Ni$_2$Ga$_3$/Ge(111)
functional: r²SCAN
interfacial energy γ: 0.67 J m⁻²

La$_5$Si$_3$/Si(001), with interfacial P
functional: r2SCAN with HSE06 band edges
remark: this method failed its lab check
n-type Schottky barrier: 0.22 eV
p-type Schottky barrier: 0.90 eV

Rh/SiGe(110)
functional: r²SCAN
interfacial energy γ: -4.07 J m⁻²

tetragonal AlGaAs$_2$(100) [zincblende (110)]/monoclinic BaTi$_2$O$_5$(10$\bar{1}$) heterojunction
functional: r2SCAN+rVV10 with HSE06 band edges
valence band discontinuity ΔE$_v$ (positive if higher in AlGaAs$_2$): 2.98 eV
conduction band discontinuity ΔE$_c$ (positive if higher in AlGaAs$_2$): 1.16 eV

cubic Ir(110)/hexagonal Pt$_2$Si$_3$(0001)
functional: r2SCAN+rVV10
interface separation energy: 5.01 J m⁻²
minimum distance across the interface d$_{min}$: 2.33 Å
contact potential difference (CPD): 0.88 eV

AlAsSb (Sb fraction 0.5)/InAs heterojunction (substrate: GaSb(001))
functional: HSE06 + SOC
conduction band discontinuity ΔE$_c$ (positive if higher in InAs): -1.071 eV
valence band discontinuity ΔE$_v$ (positive if higher in AlAs$_{0.5}$Sb$_{0.5}$): 0.014 eV
calculated band gap of AlAs$_{0.5}$Sb$_{0.5}$: 1.320 eV
calculated band gap of InAs: 0.263 eV

cubic AlAs(110)/cubic CrN(100) heterojunction
functional: r2SCAN+rVV10 with HSE06 band edges
valence band discontinuity ΔE$_v$ (positive if higher in AlAs): 0.19 eV
conduction band discontinuity ΔE$_c$ (positive if higher in AlAs): 0.56 eV

P4/nmm ZrSiS(001) on Fd-3m Si(100)
functional: r2SCAN+rVV10
minimum distance across the interface d$_{min}$: 2.28 Å
interfacial dipole energy: -0.04 eV